Computed values

With r2SCAN+rVV10, we obtain for Au<sub>2</sub>NiSb<sub>6</sub> in P-31m, #162 a magnitude of e²qQ/h at the Au site of 51.5 MHz and a highest zero-field quadrupole resonance frequency of the Au nuclei of 25.8 MHz.
With r2SCAN+rVV10 with HSE06 band edges, we obtain for Ba on B's site in h-BN in P63/mmc an E<sub>ZPL</sub> (electron capture, initial charge 0) of 3.12 eV, an E<sub>rel</sub> (e⁻ capture at q = 0) of 0.74 eV, an average phonon energy ⟨ħω⟩ for electron trapping at a defect of charge 0 of 103 meV, a classical nonradiative multiphonon (NMP) barrier for electron capture in charge state 0 of 1.91 eV, a PL band maximum ħω_max for radiative capture of a CBM electron in charge state 0 of 2.38 eV and an emission FWHM at 300 K for electron capture in charge state 0 of 0.66 eV.
With r2SCAN + spin-orbit coupling, we obtain for Cr<sub>2</sub>ScTe<sub>4</sub> in C2/m, #12 an orbital moment μ<sub>L</sub> of Sc for spins parallel to [1 0 0.11] of 0.005 μB, an orbital moment μ<sub>L</sub> of Cr for spins parallel to [1 0 0.11] of 0.022 μB, a Sc orbital magnetic moment (spin quantization axis along b) of 0.003 μB and a Cr orbital magnetic moment (spin quantization axis along b) of 0.021 μB.
With r2SCAN and r2SCAN+rVV10, we obtain for Al<sub>2</sub>S<sub>2</sub>Te in I4<sub>1</sub>md, #109 (remark: signs depend on the cell's orientation) a linear EO (Pockels) coefficient r<sub>51</sub> of -0.47 pm/V, a linear EO (Pockels) coefficient r<sub>33</sub> of -0.39 pm/V and a linear EO (Pockels) coefficient r<sub>13</sub> of -0.19 pm/V.
With DFT (r2SCAN), we obtain for ordered Ga<sub>0.75</sub>Al<sub>0.25</sub>N in P-43m, #215 (remark: signs depend on the cell's orientation) an electronic term of the EO tensor element r<sub>41</sub> of -0.54 pm/V.
Calculations on Al<sub>3</sub>Hf<sub>2</sub>NiPt<sub>2</sub>Zr in Amm2, #38 with DFT (r2SCAN) yield a Pt-site V<sub>zz</sub> of 33.8 ×10²¹ V/m² and an EFG asymmetry (Pt) of 0.04.
Calculations on free holes in S<sub>3</sub>Sn<sub>2</sub> in P2<sub>1</sub>/m, #11 with HSE06 + spin-orbit coupling yield a peak thermoelectric power factor per relaxation time at 600 K of 18 ×10¹⁰ W/(m K² s).
Calculations on silicon-site erbium in β-N<sub>4</sub>Si<sub>3</sub> in P6<sub>3</sub>/m, #176 with r2SCAN with HSE06 band edges yield an E<sub>ZPL</sub> (electron capture, initial charge 0) of 5.09 eV, an E<sub>rel</sub> (e⁻ capture at q = 0) of 2.15 eV, a PL band maximum ħω_max for radiative capture of a CBM electron in charge state 0 of 2.94 eV and an emission FWHM at 300 K for electron capture in charge state 0 of 0.94 eV.
With r2SCAN+U with HSE06's shift, we obtain for non-crystalline Al<sub>0.86</sub>La<sub>0.08</sub>Y<sub>0.06</sub>O<sub>0.913</sub>N<sub>0.391</sub> (remark: a learned potential made the glass) a calculated optical band gap E<sub>g</sub> from the Tauc plot of 4.541 eV and a refractive index at 633 nm of 1.866.
Calculations on Y2Co3 in Immm with r2SCAN + spin-orbit coupling yield a MAE density of 0.50 MJ/m³ and a magnetic anisotropy ΔE of 0.092 meV per magnetic atom.
Calculations on the 197Au Mössbauer spectrum of Sc2PtCu2AuAl2 in P-4m2 with DFT (r2SCAN) yield an electric quadrupole splitting at the gold nucleus of -0.16 mm/s, an Au-site V<sub>zz</sub> of -1.50 ×10²¹ V/m² and an EFG asymmetry (Au) of 0.00.
With DFT (r2SCAN), we obtain for the 197Au Mössbauer spectrum of AuSr<sub>2</sub>Zn<sub>3</sub> in Fmmm, #69 an electric quadrupole splitting at the gold nucleus of 2.82 mm/s, an Au-site V<sub>zz</sub> of 26.5 ×10²¹ V/m² and an EFG asymmetry (Au) of 0.05.
Calculations on rhombohedral NiPt3B in R-3m with DFT (r2SCAN) yield a B-site V<sub>zz</sub> of -0.37 ×10²¹ V/m², a magnitude of e²qQ/h at the B site of 0.363 MHz and a highest zero-field quadrupole resonance frequency of the B nuclei of 0.182 MHz.
Calculations on CoNiY<sub>2</sub>Zn in Imm2, #44 with r2SCAN + spin-orbit coupling yield an orbital moment μ<sub>L</sub> of Y for spins parallel to [0 −0.08 1] of -0.005 μB, an orbital moment μ<sub>L</sub> of Co for spins parallel to [0 −0.08 1] of 0.065 μB, an orbital moment μ<sub>L</sub> of Ni for spins parallel to [0 −0.08 1] of 0.012 μB, an orbital moment μ<sub>L</sub> of Y for spins parallel to [0 1 0.19] of -0.002 μB, an orbital moment μ<sub>L</sub> of Co for spins parallel to [0 1 0.19] of 0.069 μB and an orbital moment μ<sub>L</sub> of Ni for spins parallel to [0 1 0.19] of 0.023 μB.
With DFT (r2SCAN), we obtain for CoIrNb in P6<sub>3</sub>/mmc, #194 an Ir-site V<sub>zz</sub> of -13.4 ×10²¹ V/m², an EFG asymmetry (Ir) of 0.00, a magnitude of e²qQ/h at the Ir site of 264 MHz and a highest zero-field quadrupole resonance frequency of the Ir nuclei of 132 MHz.
Calculations on orthorhombic CoAlF5 in Immm with r2SCAN+U yield a formation energy relative to the convex hull of 42 meV per atom and a calculated density of 3.71 g/cm^3.
With DFT (r2SCAN), we obtain for the 197Au Mössbauer spectrum of As<sub>2</sub>AuO<sub>7</sub>Sc in C2, #5 an electric quadrupole splitting at the gold nucleus of -2.63 mm/s, an Au-site V<sub>zz</sub> of -24.7 ×10²¹ V/m² and an EFG asymmetry (Au) of 0.17.
Calculations on YFeBN in P4/nmm with r2SCAN + spin-orbit coupling yield an orbital moment of Y for c-axis magnetisation of 0.000 μB, an Y orbital moment for magnetization along the a axis of -0.004 μB and a Fe orbital moment for magnetization along the a axis of 0.035 μB.
With hybrid DFT (HSE06), we obtain for BiErK<sub>2</sub>Te<sub>4</sub> in P2/m, #10 (remark: 4f levels left out) a calculated energy gap including spin-orbit interaction of 1.51 eV and a calculated min. direct gap (incl. SOC) of 1.53 eV.
With r2SCAN with hybrid band edges, we obtain for a-Ti<sub>0.7</sub>La<sub>0.3</sub>O<sub>1.59</sub>N<sub>0.18</sub> deposited on Si (remark: a learned potential made the glass; this method failed its lab check) an electron injection barrier of 0.686 eV.
With hybrid DFT (HSE06), we obtain for substitutional oxygen in Si (remark: further charges may be stable) an acceptor ionization energy (0/-) of 0.89 eV and a (0/-) charge transition level below the CBM of 0.26 eV. Experiment gives Si (Fd-3m) a defect level above the valence band of 0.03 eV (for O, acceptor) and a defect level below the conduction band of 0.16 eV (for O, acceptor (-/0), off-centre substitutional site).
Calculations on Tb4MgIr in F-43m with DFT (r2SCAN) yield a magnitude of e²qQ/h at the Ir site of 560 MHz and a highest zero-field quadrupole resonance frequency of the Ir nuclei of 280 MHz.
Calculations on the 197Au Mössbauer spectrum of Au<sub>2</sub>InSr<sub>3</sub> in P4/mmm, #123 with DFT (r2SCAN) yield an electric quadrupole splitting at the gold nucleus of -0.17 mm/s, an Au-site V<sub>zz</sub> of -1.59 ×10²¹ V/m² and an EFG asymmetry (Au) of 0.00.
Calculations on Fe(110) on top of LiAlO<sub>2</sub>(100) with r2SCAN+rVV10 (remark: this method failed a lab check: a work of adhesion's change between two substrates) yield an ideal work of separation (W<sub>sep</sub>) of 1.21 J m-2 and a work of adhesion (lesser of the work of separation and twice the metal surface energy) of 1.21 J m-2.
Calculations on a randomly substituted solid solution of ZnGe<sub>x</sub>Si<sub>1−x</sub>As<sub>2</sub> (x = 0.357) in I-42d, #122 with hybrid DFT (HSE06) yield a calculated band gap bowing parameter of 0.26 eV.
With hybrid DFT (HSE06), we obtain for free holes in chekhovichite (Bi<sub>2</sub>O<sub>11</sub>Te<sub>4</sub>) (remark: The holes are so heavy that they may hop rather than move in bands, which the calculation assumes) a thermoelectric power at 900 K and a carrier density of 1e+18 cm⁻³ of 780 μV K⁻¹, a thermoelectric power at 900 K and a carrier density of 1e+19 cm⁻³ of 581 μV K⁻¹, a thermoelectric power at 900 K and a carrier density of 1e+20 cm⁻³ of 383 μV K⁻¹ and a thermoelectric power at 900 K and a carrier density of 1e+21 cm⁻³ of 187 μV K⁻¹.
Calculations on Ge<sub>2</sub>IrLaMg in I-4m2, #119 with DFT (r2SCAN) yield an Ir-site V<sub>zz</sub> of -2.15 ×10²¹ V/m², an EFG asymmetry (Ir) of 0.00, a magnitude of e²qQ/h at the Ir site of 42.4 MHz and a highest zero-field quadrupole resonance frequency of the Ir nuclei of 21.2 MHz.
Calculations on In<sub>2</sub>S<sub>7</sub>Sn<sub>3</sub> in P2<sub>1</sub>/m, #11 with r2SCAN + spin-orbit coupling (remark: The undoped crystal's own electrons and holes change the coefficient by 10 μV/K or more up to 10¹⁸ per cm³ at 600 K and up to 10¹⁹ at 900 K, and the second set's often at heavier doping and lower temperature too. Those values hang on the gap, and on giving electrons and holes the same relaxation time. r2SCAN usually makes a gap too narrow. HSE06 gives these bands a gap of 1.02 eV) yield an undoped conductivity σ divided by scattering time τ at 300 K of 4.9e-06 ×10¹⁸ per Ω m s.
With DFT (r2SCAN), we obtain for FFeO in Pmn2<sub>1</sub>, #31 a Néel temperature of 404 K and a mean-field estimate of the ordering temperature of 889 K. In experiments on FFeO (P42/mnm), the Néel temperature is 317 K.
Calculations on Br<sub>6</sub>Ga<sub>2</sub>HgLi<sub>2</sub> in P-1, #2 with r2SCAN+rVV10 yield a magnitude of e²qQ/h at the Hg site of 89.4 MHz and a highest zero-field quadrupole resonance frequency of the Hg nuclei of 47.3 MHz.
With DFT (r2SCAN), we obtain for NSc<sub>3</sub>Si in Cmcm, #63 a magnetization M of 0.00 μB per atom.
Calculations on Fe<sub>2</sub>GaY in Pmma, #51 with r2SCAN + spin-orbit coupling yield an orbital moment of Y for c-axis magnetisation of -0.004 μB, an orbital moment of Ga for c-axis magnetisation of 0.000 μB, an Y orbital moment for magnetization along the a axis of -0.005 μB and a Ga orbital moment for magnetization along the a axis of -0.003 μB.